DFT results

r²SCAN run on K4PdP2O8 (C2/m) finished: mean Bader atomic volume of potassium = 19.9 Å3, mean Bader atomic volume of palladium = 22.7 Å3, mean Bader atomic volume of phosphorus = 2.9 Å3, mean Bader atomic volume of oxygen = 17.8 Å3
r²SCAN+U run on HfPtMnO6 (P4_2nm) finished: mean Bader atomic volume of manganese = 6.8 Å3, mean Bader atomic volume of platinum = 12.5 Å3, mean Bader atomic volume of hafnium = 9.7 Å3, mean Bader atomic volume of oxygen = 11.6 Å3
r²SCAN+rVV10 run on La2TeI2 (R-3m) finished: mean Bader atomic volume of lanthanum = 24.9 Å3, mean Bader atomic volume of tellurium = 41.6 Å3, mean Bader atomic volume of iodine = 50.4 Å3
r²SCAN run on AlGa2V8 (C2/m) finished: mean Bader atomic volume of vanadium = 13.1 Å3, mean Bader atomic volume of gallium = 17.3 Å3, mean Bader atomic volume of aluminum = 13.9 Å3